DFT results

At the r2SCAN meta-GGA level, Rb4SnO4 [P-1] shows a heat of formation of -1.62 eV per atom.

At the r2SCAN meta-GGA level, YBi(PO4)2 [I-4m2] shows a 4d-projected electron count per Y site in the occupied bands of 1.1, an occupied Y 4d band center relative to the valence band maximum of -3.68 eV, a 6s-projected electron count per Bi site in the occupied bands of 1.9, an occupied Bi 6s band center relative to the valence band maximum of -7.26 eV, a 6p-projected electron count per Bi site in the occupied bands of 1.1 and an occupied Bi 6p band center relative to the valence band maximum of -4.82 eV.